Calculated properties

gaseous Al(hfac)⁻, doublet, anion of: (hexafluoroacetylacetonato)aluminium by ωB97X-D3(BJ) => Hirshfeld charge on the Al atom 0.01 e, Hirshfeld charge on the hexafluoroacetylacetonato ligand -1.01 e, Hirshfeld spin population on the Al atom 0.02, Hirshfeld spin population on the hexafluoroacetylacetonato ligand 0.98